DFT results

crystal & space group & system & theory & remark & result \\
\hline
BaCaSn & - & (001) film, about 10 Å thick, with Pd for the outermost Ba & MVS & - & average DOS within approximately ±0.2 eV of the Fermi level 0.422 states/eV per atom \\
ErAu$_{4}$ & I4/m & - & HSE03 & - & average DOS within approximately ±0.2 eV of the Fermi level 1.174 states/eV per atom; spin polarization P close to the Fermi level -76.55 %; largest local spin magnetic moment μ$_{spin}$ 2.561 μB \\
RbEuS2 & R-3m & - & TM & - & average DOS within approximately ±0.2 eV of the Fermi level 0.895 states/eV per atom; average v$_{F}$ 1.329 10⁵ m/s; spin polarization P close to the Fermi level 99.99 %; largest local spin magnetic moment μ$_{spin}$ 6.112 μB \\
LaCoSi$_{3}$(100) surface & I4mm & t$_{film}$ = 8.3 Å & LDA & - & average DOS within approximately ±0.2 eV of the Fermi level 0.531 states/eV per atom \\
Ba$_{3}$Sr$_{2}$Pt & - & (100) thin film, thickness t ≈ 9 Å (ordered-cell indices), Rb substitution at the outermost Ba sites & PBEsol & - & average DOS within approximately ±0.2 eV of the Fermi level 0.938 states/eV per atom \\
V$_{5}$Se$_{2}$S$_{2}$(001) surface & C2/m & t$_{film}$ = 6.4 Å & r2SCAN & doubtful & average DOS within approximately ±0.2 eV of the Fermi level 0.450 states/eV per atom; spin polarization P close to the Fermi level 58.50 %; largest local spin magnetic moment μ$_{spin}$ 1.747 μB \\
WPt$_{4}$Cu$_{3}$(100) surface & I4/mmm & t$_{film}$ = 5.8 Å & r2SCAN & - & average DOS within approximately ±0.2 eV of the Fermi level 0.711 states/eV per atom \\
Zr$_{6}$AlO(11-20) surface & R-3 & t$_{film}$ = 8.4 Å & r2SCAN & - & average DOS within approximately ±0.2 eV of the Fermi level 1.055 states/eV per atom \\
Nb$_{2}$Ru(10-10) surface & P-3m1 & t$_{film}$ = 11.7 Å & r2SCAN & - & average DOS within approximately ±0.2 eV of the Fermi level 0.814 states/eV per atom \\
Y$_{2}$CoZn & P4/mmm & - & BLYP & - & average DOS within approximately ±0.2 eV of the Fermi level 0.716 states/eV per atom; average v$_{F}$ 4.120 10⁵ m/s; spin polarization P close to the Fermi level 0.18 %; largest local spin magnetic moment μ$_{spin}$ 0.648 μB \\
SrLaPt$_{2}$As$_{2}$(11-20) surface & P-3m1 & t$_{film}$ = 6.4 Å & BEEF-vdW & - & average DOS within approximately ±0.2 eV of the Fermi level 0.917 states/eV per atom \\
Hf4C2SiGe & P-6m2 & - & HSE06 & - & average DOS within approximately ±0.2 eV of the Fermi level 0.273 states/eV per atom \\